Computed values

the ordered Sc0.4In0.4Al0.2N(100) surface in C2/m (thickness t = 18.3 Å) was studied in DFT-PBE (remark: doubtful: it includes the strain energy of another functional's geometry), where its surface energy γ equals 2.42 J/m2.